Simulation summary

With r2SCAN+rVV10, we obtain for a surface O atom (bonded to 2 Hf; accepting an H bond from N; 1.4 Å below the adsorbate-free surface's top heavy atom) beside reacted Zr(NMe2)4 (turned into C8H25N4Zr (with H from the slab, on Hf and O)) on amorphous HfO₂ with a surface OH density of 6.7 nm⁻² (at a coverage of 0.84/nm²) (remark: one small patch, and a learned potential made the glass; other products may be lower) a smallest bonded O–Hf distance of 2.00 Å, a longest O–Hf bond of 2.02 Å and a d(H···A) of the H-bond accepted from N of 1.72 Å.